r2SCAN meta-GGA gives Si-site Ta impurity at the basal 90° Shockley partial dislocation with C core in silicon carbide (SiC) (space group P6_3mc, hexagonal) (4H polytype, Burgers vector 1/3⟨1-100⟩, line along ⟨11-20⟩, glide plane (0001), core structure: glide set, with the single-period reconstruction, one defect per 12.3 Å of line) a nearest-neighbor distance of Ta at the dislocation core, charge state 0 of 1.93 Å, a net atomic charge of Ta at the dislocation core from Löwdin population analysis, charge state 0 of 1.20 e, a Hirshfeld magnetic moment of Ta at the dislocation core in charge state 0 of 0.06 Bohr magnetons, a lowest-energy site to core center distance (q = 0) of 1.5 Å and an excess Voronoi volume of its most stable site in the clean dislocation core, for charge state 0 of 2.1 %.

r2SCAN meta-GGA predicts that interstitially incorporated Ta in amorphous SiO2 (charge +3, mean over cells' lowest sites) (remark: this method missed its lab check; a learned potential made the glass) has a distance from Ta to its nearest neighbor of 1.81 Å.